{"compound": "PdTa4S8", "space_group": "#194", "method": "r²SCAN", "bulk elastic modulus [GPa]": 80}
{"compound": "Pd7Ag", "space_group": "#225", "method": "r²SCAN", "small-sphere absorption in water over the 400–700 nm range [μm²/μm³]": 17, "small-sphere absorption in water over the 700–1350 nm range [μm²/μm³]": 3.3}